Rh$_{5}$Ti$_{4}$Mg (110) in P4/mmm, 4.4 Å film by PET-OMat-S (machine-learned potential) -> surface energy 1.56 J m⁻²
lanthanum diselenide (LaSe$_{2}$) in P2$_{1}$/c, (001) surface, 8.4 Å film by r2SCAN -> surface energy 0.68 J m⁻²
V$_{3}$C (010) in Cmcm, 12.6 Å film by r2SCAN -> surface energy 3.05 J m⁻²
Nb8Ir in I4/mmm, (100) surface, 9.7 Å film by MACE-MPA-0 (machine-learned potential) -> surface energy 2.37 J m⁻²